Simulation summary

Calculations on a sheet of CdTeMoO6 (+3% uniaxial strain in its plane, at right angles to a shortest lattice vector) with r²SCAN yield a total energy per atom referenced to zero strain of 1.226 meV atom⁻¹ and a uniaxial stress (tension positive) of 1.450 N/m.

With SevenNet-0 (machine-learned potential), we obtain for szomolnokite (H2FeSO5) (space group C2/c) ([100]–[010] shear strain: +2.25%) (remark: not the ground state) a total energy per atom referenced to zero strain of 0.395 meV atom⁻¹ and a shearing stress (τ) of 0.530 GPa.

With r²SCAN, we obtain for delta-AuSn (under biaxial strain of +1% in the (10-10) plane) (remark: doubtful) a total energy per atom referenced to zero strain of 0.732 meV atom⁻¹.

Calculations on MnFe2Ni3 (space group P2/m) (under biaxial strain of +1% in the (001) plane) with MACE-MPA-0 (machine-learned potential) yield a total energy per atom referenced to zero strain of 2.465 meV atom⁻¹ and an average in-plane stress (σ_xx + σ_yy)/2 (tensile > 0) of 3.341 GPa.

With PET-OMat-S (machine-learned potential), we obtain for wurtzite aluminum nitride (space group P63mc) (+1.6% strain applied along the [0001] axis) a total energy per atom referenced to zero strain of 2.779 meV atom⁻¹ and a longitudinal stress in uniaxial tension (+) or compression (−) of 5.333 GPa.

Calculations on MgPbSSe (space group R3m) (under biaxial strain of -1.6% in the (11-20) plane) with PET-OMAD-S (machine-learned potential) yield a total energy per atom referenced to zero strain of 3.937 meV atom⁻¹ and an average in-plane stress (σ_xx + σ_yy)/2 (tensile > 0) of -1.754 GPa.

Calculations on Sn3Ge3Si6N16 (space group P1) ((010) in-plane biaxial strain of -2.25%, no out-of-plane cell relaxation) with GGA-PBEsol yield a total energy per atom referenced to zero strain of 19.18 meV atom⁻¹ and an average in-plane stress (σ_xx + σ_yy)/2 (tensile > 0) of -10.73 GPa.

Calculations on Hf2ZrSe5Te (space group Cm) (under biaxial strain of +3% in the (100) plane) with PBE+D3(BJ) yield a total energy per atom referenced to zero strain of 7.962 meV atom⁻¹ and an average in-plane stress (σ_xx + σ_yy)/2 (tensile > 0) of 1.670 GPa.